[revTPSS] GaAg16Y15Se32 [P1, triclinic]: formation energy per atom = -1.18 eV per atom